First-principles data

TmHfN2 (I41/amd) | DFT-r2SCAN | formation energy -2.03 eV/atom
Rh3BO6 (Pnma) | DFT-r2SCAN | formation energy -1.28 eV/atom
NaSrCaNF2 (P3m1) | DFT-r2SCAN | formation energy -2.39 eV/atom
PdGa5Al3O14 (P1) | DFT-r2SCAN | formation energy -2.24 eV/atom
Ca2Ti5O9 (Pmm2) | r2SCAN+U | formation energy -3.04 eV/atom
zinc-blende ZnS (F-43m) | DFT-HSE06 | formation energy -0.97 eV/atom; vs measured: formation enthalpy -205.98 kJ/mol (298 K, more stable of two crystalline forms)
Ba31O30(OH)Br (P1) | DFT-r2SCAN | formation energy -2.70 eV/atom
Pb2TeI2 (R-3m) | HSE06+D3 | formation energy -0.57 eV/atom
Mn4GaAlC2 (P-6m2) | DFT-r2SCAN | formation energy -0.18 eV/atom
As2Te3 (C2) | r2SCAN+rVV10 | formation energy 0.04 eV/atom; vs measured: As2Te3 (C2/m): formation enthalpy -38 kJ/mol
Tl4Sr8Nb11ReO40 (P4) | DFT-r2SCAN | formation energy -2.86 eV/atom
CsCuHfSe2S (Cmcm) | DFT-r2SCAN | formation energy -1.37 eV/atom
VCoAs (Pnma) | DFT-r2SCAN | formation energy -0.44 eV/atom
Al2TaSe4 (P-3m1) | r2SCAN+rVV10 | formation energy -0.70 eV/atom
Mo6Ru3PtN2 (R32) | DFT-r2SCAN | formation energy -0.22 eV/atom
InSn2Te2Br (Cmcm) | r2SCAN+rVV10 | formation energy -0.40 eV/atom